Computed values

| Formula | Symmetry | Case | Method | Remark | Result |
|---|---|---|---|---|---|
| Co7Mo3W3 | R3m | - | DFT-PBE | - | D(E) averaged from about 0.4 eV below to about 0.4 eV above E_F 1.123 states/eV per atom; spin polarization near the Fermi level -4.28 %; largest local spin magnetic moment μ_spin 0.769 Bohr magnetons |
| NbMn2Al | Fm-3m | on the lattice of VMn2Al | DFT-PBEsol | - | lowest zone-center optical phonon frequency (negative if imaginary) 277.5 cm⁻¹ |
| Nb3CN2 | Pmmm | - | DFT-PBE | - | enthalpy of formation -0.88 eV/atom |
| 4H-SiC | - | (11-20) in-plane biaxial strain of -1% | MACE-MPA-0 (machine-learned potential) | - | strain-induced change in total energy 3.499 meV atom⁻¹; average in-plane stress (tensile positive) -5.387 GPa |
| AlCoTi4N2 | P-6m2 | P = 4.5 GPa | DFT-r2SCAN | - | V/N 12.0 Å^3/atom |
| Ge5Si | Imm2 | +0.5% biaxial strain in the (001) plane | DFT-PBEsol | doubtful: the gap is so narrow that the bands may be inverted | effective mass of electrons 0.11 m_e |
| Cd2HfGeO6 | R3 | - | PET-OMat-S (machine-learned potential) | - | lowest zone-center optical phonon frequency (negative if imaginary) 61.03 cm⁻¹ |
| PbCs2O3 | Cmc2_1 | P = 4 GPa | DFT-PBEsol | without LO-TO splitting | highest-frequency Γ mode without LO–TO splitting 604 cm⁻¹ |